Compound	System	Theory	Computed gap at the face [eV]
orthorhombic YLaO3	face: (1 2 1)	a search for surface states (r2SCAN)	4.07